First-principles data

compound, symmetry, case, method, remark, result
O vacancy with added F near the amorphous HfO2/amorphous SiO2 interface, -, distance from interface 1 into the amorphous SiO2: 0.8 Å, HSE06, one site in one model; a nearby site is lower; a lower state of another sort isn't counted; not checked against measurements, "binding energy of F relative to a free F atom (positive if bound), Fermi level at the VBM of amorphous HfO2 3.75 eV"
monoclinic ZrO2, P21/c, "Ge on Zr's site next to La on Zr's site, in its lowest form at each charge", DD-r²SCAN, not checked against measurements, "lowest principal value of the elastic dipole tensor for q = -1, EF = E_VBM (positive = expansive) -0.4 eV; elastic dipole P_mid (intermediate eigenvalue, positive for outward expansion of the crystal), charge -1, EF = VBM 10.1 eV; P_max(q = -1, EF = E_VBM), largest eigenvalue of the elastic dipole tensor (positive = expansion) 22.5 eV"
ruthenium (0001) bearing a complete H adlayer in the fcc positions, -, "Al atom (bonded to C and 2 Cl, and to Ru of the surface) of intact adsorbed AlMeCl2, adsorbed at an areal density of 0.99/nm²", RPBE ΔSCF on r²SCAN+rVV10 geometries, "its lab check passed, but had no case like this; its calibration, in a metal, may not carry over", "Al 2p3/2 binding energy (referenced to the Fermi level, calibrated to one measured line) 73.20 eV"
Pt adatom on freestanding 1H-MoS2 (monolayer) with one Mo atom substituted by Re, -, -, rev-vdW-DF2 on r²SCAN+rVV10 geometries, the same calculation in r2SCAN+rVV10 missed its lab check; a lower state that displaces an atom of the sheet isn't counted, ΔE_min (ref. adatom on pristine sheet) -0.16 eV
reaction Rh(C2H4)2(acac)* → Rh(C2H4)(acac)* + C2H4* on Rh(111) precovered with 11.4 Al per nm², -, "1.57 nm² cell, acac: acetylacetonate", RPBE//rev-vdW-DF2, "the surface itself rearranges; it may split as it lands; the layer has a lower arrangement that the search missed; the barrier may be far too high, as the path may not begin at the reactant's lowest pose; the search may have missed a lower arrangement of the layer", activation energy (Ea) relative to the adsorbed reactant state 0.99 eV
α-cristobalite SiO2(101) with 4.9 Cl per nm², -, "recoil ejection of SiCl from the surface, kick along the outward normal to the group SiCl as a whole, which has 3 Si-O bonds to the surface and whose Si lies 1.88 Å below the highest atom, 1.63 nm² cell at 0 K, one trajectory after a recoil of 39.05 eV", r²SCAN molecular dynamics, -, z(40.3 fs) − z(0) for SiCl 3.53 Å; z(47.53 fs) − z(0) for SiCl 4.06 Å; z(53.98 fs) − z(0) for SiCl 4.52 Å; z(61.74 fs) − z(0) for SiCl 5.08 Å; z(68.58 fs) − z(0) for SiCl 5.56 Å
OH⁻ attack on the Si-Si bond of SiF3-SiH2BH3⁻ in water (cluster model of B-doped silicon), -, "3 additional explicit H₂O, etchant at 1 mol L⁻¹, associative reaction path", LC-ωPBE-D3(BJ)/SMD//B3LYP-D4, this method missed its lab check; the change with temperature is unreliable; continuum solvation is poor at so high a charge, log10 of the pseudo-first-order Eyring rate constant per bond in s⁻¹ at 80 °C and 1 mol/L etchant -7.8
HZO (HfZrO4), Pc, "Si-on-Hf substitution, polar orthorhombic polymorph, Hf/Zr ordered in alternate (001) layers, net charge -1, local symmetry C1", HSE06 at r²SCAN's lattice, -, mean separation of the defect's silicon atom from 3 neighbouring oxygen atoms 1.683 Å
aqueous Si-N scission with HF as the etching species (SiF3-NHCH3 cluster for SiCN), -, "3 additional explicit H₂O, etchant at 1 mol L⁻¹, associative reaction path", ωB97M-V/C-PCM//B3LYP-D4, this method missed its lab check; the change with temperature is unreliable; ωB97M-V's Si-N barriers are far below those from measured etch rates, log10 of the pseudo-first-order Eyring rate constant per bond in s⁻¹ at 80 °C and 1 mol/L etchant 0.7
cadmium telluride (CdTe), F-43m, [110] compression with full transverse and shear relaxation, PBEsol, -, compressive true stress σ_true at 0.8% compressive strain 0.32 GPa; compressive true stress σ_true at 2% compressive strain 0.82 GPa; compressive true stress σ_true at 4% compressive strain 1.69 GPa; compressive true stress σ_true at 6% compressive strain 2.58 GPa; compressive true stress σ_true at 8% compressive strain 3.54 GPa; compressive true stress σ_true at 10% compressive strain 4.58 GPa
Al8SbAs7, F-43m, "Hf-on-Al substitution, ordered alloy, 16e site, CN = 4 (As), mean bond 2.48 Å", DD-RSH-CAM, -, "nearest-neighbour Hf–As distance, charge state +1 2.60 Å; Hf dopant offset from the lattice site at q = +1 0.05 Å; nearest-neighbour Hf–As distance, charge state 0 2.61 Å; Hf dopant offset from the lattice site at q = 0 0.04 Å"
the aqueous cleavage of the Zr-O bond of Zr(OH)3-OZr(OH)3 (a cluster model of ZrO2) by HF2⁻ with NH4⁺, -, "3 further explicit waters, etchant at 1 mol/L, its parts already together, a path on which the metal first binds the new group", LC-ωPBE-D3(BJ)/SMD//B3LYP-D4, "this method missed its lab check; the change with temperature is unreliable; the metal has fewer neighbors than in many solids, so may react far more easily than its film; the metal may hold too few waters; ωB97M-V's barriers on metals are below measured ones; forms with a further bridge, which can be much lower, were left out", decadic logarithm of the Eyring–Polanyi rate per bond in s⁻¹ at 80 °C with the pre-formed etchant complex at 1 mol dm⁻³ 5.9
a bilayer of α-In2Se3-type Ga2Te3 (fourfold side down) in AbBcA AbBcA stacking, -, "sites lettered from the bottom, anions in capitals", optB86b-vdW, "not checked against measurements; rough, as the gap is nearly or fully closed; a layer's own planes slip at some shifts, so it may keep its form only by symmetry", "Δφ (electrostatic potential in vacuum, above minus below) -865.0 mV"
the aqueous cleavage of the Ge-O bond of Ge(OH)3-OGe(OH)3 (a cluster model of GeO2) by OH⁻, -, "4 further explicit waters, etchant at 1 mol/L, associative path", PBE0-D3(BJ)/SMD//B3LYP-D4, this method missed its lab check; the change with temperature is unreliable, log10 of the pseudo-first-order Eyring rate constant per bond in s⁻¹ at 80 °C and 1 mol/L etchant 7.9
sapphire (aluminum oxide), -, "H in an interstitial position adjacent to a Zr-on-Al substitution, charge -2, spin 1, about C3 symmetry, nucleus: Al with 6 O at 1.84 to 1.98 Å, 4.77 Å from the atom with the most spin, mean of 3 alike", r²SCAN on HSE06 geometries, -, Voronoi spin population of the atom 0.003 electrons
inward migration of boron at the aluminum-terminated θ-CuAl2(001) surface, -, "1.4 × 10¹⁴ B atoms/cm², migration from the most favorable site no deeper than 2.15 Å to the most favorable one 2.15–5 Å deep", BEEF-vdW on rescaled rev-vdW-DF2 geometries, not checked against measurements, overall activation barrier Ea (not ZPE-corrected) 0.34 eV
cubic Y2O3, Ia-3, "Ge on Y's site next to N on O's site, charge -1, spin 1/2, on the Y site with 6 O at a mean 2.28 Å, about C1 symmetry", r²SCAN on HSE06 geometries, this charge is never the stable one, sum of Ge atomic spin populations 0.46 electrons; sum of N atomic spin populations 0.16 electrons; sum of O atomic spin populations 0.34 electrons; sum of Y atomic spin populations 0.05 electrons
(110) surface of diamond covered with hydrogen except at the reaction site, -, "reaction CH3* → CH3(g) (desorption of a radical) at a surface C atom, neighbouring C capped by H, 1.07 nm² simulation cell", RPBE//r²SCAN+rVV10, not checked against measurements, desorption energy (E_des) 2.18 eV
"indium gallium oxide (amorphous, 2 In per 1 Ga)", -, "O atom (bonded to 3 In and 1 Ga; 3.58 Å from the defect) at an O vacancy (charge +2; the missing O was bonded to 3 In and 1 Ga; nearest metals In at 2.3 Å, Ga at 2.4 Å, In at 2.5 Å, In at 3.2 Å and Ga at 3.5 Å)", r2SCAN, "not checked against measurements; a learned potential made the glass; without the cell's charged background, about 0.2 eV higher per unit of positive charge; with the core hole its sign may differ", initial-state ΔBE(O 1s) vs. the O mean in the defect-free film 0.55 eV; defect-induced initial-state shift in the O 1s binding energy of the same atom 0.07 eV
wurtzite-phase Al0.67Sc0.33N (0001) layer between two grounded Ru (0001) contacts, -, "8 cation planes thick, ordered alloy with zigzag chains of the rarer cation, hcp Ru strained to fit the film, abrupt single-domain model, with 1/3 N removed for each outermost cation at its top interface, polarized away from the top interface, at the interface that the polarization points away from", r²SCAN+rVV10, not checked against measurements, Sc(film)–Ru(electrode) contacts per unit interface area 14.5 per nm²; smallest interatomic separation between film-side Sc and electrode-side Ru 2.60 Å; average length of interfacial contacts between Sc atoms of the film and Ru atoms of the electrode 3.04 Å
amorphous InGaZnO4 surface at a coverage of 6.9 OH per nm², -, "surface Zn atom (bonded to 4 O; 2.6 Å below the adsorbate-free surface's top heavy atom) beside the adsorbed product of the step O-H* + O-ZrCl3* → (O)2ZrCl2* + HCl (earlier: ZrCl4 binds at O-H and loses Cl as HCl), adsorbed at an areal density of 0.86/nm²", r²SCAN ΔSCF on r²SCAN+rVV10 geometries, "its lab check passed, but had no case like this; one small patch, and a learned potential made the glass; the surface is metastable, as it has a lower form; its calibration, in a metal, may not carry over; the product may have lower forms", "Zn 2p3/2 BE (vs. E_vac of the adsorbate-free surface, one-point calibration to experiment) 1026.03 eV"
anatase TiO2(001) with 5.5 HBr per nm² adsorbed on the clean surface, -, 1.28 nm² surface cell, HSE06//r²SCAN+rVV10, "a rebuilt layer, which a real surface needn't reach; the starting surface has a lower form", "change in the vacuum level from the unmodified surface, with potentials aligned deep in the slab 1.44 eV"
pristine β-Si3N4(0001), -, "band of the N-C stretch of CH2 bonded to C and N (mixed with the C-C stretch of CH3 bonded to C; the 3rd highest in wavenumber of 4 such; 2 modes per cell) at the reacting site after the step Hf(NEtMe)4 → Hf(NEtMe)3* + NEtMe*, cell area 1.5 nm²", r²SCAN+rVV10, such values missed their lab check in r2SCAN+rVV10; the product may have lower forms, lowest harmonic normal-mode frequency within the band 878 1/cm; position of the band's highest-lying mode in the harmonic approximation 883 1/cm
gas-phase silylation Ti(CH3)2Cp2 + Si2H6 → Ti(SiH3)(CH3)Cp2 + SiH3CH3, -, -, ωB97X-D3(BJ), -, reaction entropy change ΔS at 298 K and a pressure of 1 bar -4.8 J/(mol K); ΣZPE(products) − ΣZPE(reactants) 4.4 kJ mol⁻¹
the reaction Hf(MeCp)2(NH3)* → Hf(MeCp)2(NH2)* + H* on Hf/N-terminated HfN(100), -, -, harmonic transition-state theory on rev-vdW-DF2, this method missed its lab check on barriers, "log10 of the forward rate coefficient in s⁻¹ at 200 °C 9.8; log10 of the forward rate coefficient in s⁻¹ at 300 °C 10.4; log10 of the forward rate coefficient in s⁻¹ at 400 °C 10.9; log10 kb (s⁻¹ per site, unit coverages) at 300 °C -7.5"
pristine (001) facet of m-HfO2, -, "Si atom (bonded to N and 3 C) of intact adsorbed SiMe3(NMe2), adsorbed at an areal density of 0.95/nm²", r²SCAN ΔSCF on r²SCAN+rVV10 geometries, "not checked against measurements; the surface is metastable, as it has a lower form; a bond of the surface opens", "Si 2p3/2 binding energy shift with respect to Si bound to one N and 3 C in gaseous (dimethylamino)trimethylsilane 0.68 eV; initial-state part of the Si 2p3/2 BE shift, referenced to Si bonded to N and 3 C in gaseous SiMe3(NMe2) 1.75 eV; final-state relaxation contribution to the Si 2p3/2 core-level binding-energy shift vs. gaseous SiMe3(NMe2) (Si bonded to N and 3 C) -1.07 eV"
hydroxylated (0001) surface of hexagonal La2O3 with 10.0 OH groups per nm², -, "N atom (in C6H19N3OTa; bonded to 2 C and Ta) of the adsorbed product of the step O-Ta(NMe2)4* + H2O → O-Ta(NMe2)3(OH)* + HNMe2 (earlier: Ta(NMe2)5 binds at O-H and loses NMe2 as HNMe2), adsorbed at an areal density of 0.83/nm²", PBEsol ΔSCF on r²SCAN+rVV10 geometries, "its lab check passed, but had no case like this; one of several forms of this termination; the surface is metastable, as it has a lower form; the product may have lower forms; a little less sure, as it converged slowly", "N 1s BE (vs. E_vac of the adsorbate-free surface, one-point calibration to experiment) 401.05 eV"
4H-SiC, P63mc, "Cd on Si's site, 4H polytype, charge +1, spin 3/2, on the hexagonal site of Si, about C3v symmetry, nucleus: Si with 4 C at 1.86 to 1.88 Å, 1.86 Å from the atom with the most spin, mean of 3 alike, the lower in isotropic coupling's size of 2 such", DD-PBE0 on HSE06 geometries, the isotropic part lacks core polarization, A_iso(²⁹Si) 6.25 MHz; anisotropic part b of the silicon-29 hyperfine interaction (where A∥ = a + 2b) -0.27 MHz
indium(III) phosphide (InP), -, "H in an interstitial position adjacent to a Se-on-P substitution, charge 0, C3v symmetry, local vibrational mode: the 2nd highest of 2 found about its light atoms, a bend or wag of H across its bond to In, 2-fold degenerate", r2SCAN, -, Δω_harm (H→D at the defect) -194.8 1/cm; harmonic isotopic frequency ratio ω_H/ωD (D substituted for the H atom of the defect) 1.384
a Si vacancy with added 2 H near the interface of nitrided SiO2 on 4H-SiC(11-20), -, 2.2 Å into the 4H-SiC from interface 1, HSE06, one site in one model; a metastable level; a broken-symmetry spin state; this method missed its lab check, thermodynamic charge-state transition energy (+1/0) measured from the valence band top of 4H-SiC 0.54 eV
β-gallium(III) oxide, -, "Ca-on-Ga substitution, charge +1, spin 1, on the Ga site with 6 O at a mean 2.00 Å, about C1 symmetry, nucleus: Ga with 4 O at 1.81 to 1.88 Å, 3.59 Å from the atom with the most spin", DD-PBE0 on HSE06 geometries, the isotropic part lacks core polarization, ⁶⁹Ga isotropic hyperfine coupling -30.3 MHz; axial hyperfine coupling constant b of ⁶⁹Ga (with A∥ = a + 2b) -0.41 MHz
rutile stannic oxide, -, "Pd-on-Sn substitution, charge -1, spin 1/2, about C2h symmetry, nucleus: O with 2 Sn at 1.99 to 2.00 Å and 1 Pd at 2.19 Å, 2.19 Å from the atom with the most spin, mean of 2 alike", PBEsol on HSE06 geometries, -, isotropic ¹⁷O HFCC -70.2 MHz; ¹⁷O anisotropic HFCC A_aniso (A∥ = A_iso + 2A_aniso) -19.4 MHz; oxygen-17 quadrupole coupling constant (QCC) 6.86 MHz; Voronoi spin population of the atom 0.128 electrons